Calculated properties

With PBEsol, we obtain for a freestanding sheet of BiSbTe3 a CBM effective mass of 0.09 m₀.
Calculations on rhombohedral Sr2HgB2O6 (space group R-3m) (-3% biaxial strain parallel to (0001), zero out-of-plane strain) with r2SCAN yield a CBM effective mass of 0.38 m₀.
Calculations on marcasite-type RuP2 (space group Pnnm) (+3% uniaxial strain along [100]) with LDA (remark: doubtful: the gap is so narrow that the bands may be inverted) yield a CBM effective mass of 0.58 m₀.
With PBE, we obtain for trigonal ScIn3O6 (space group P-3m1) a CBM effective mass of 0.23 m₀.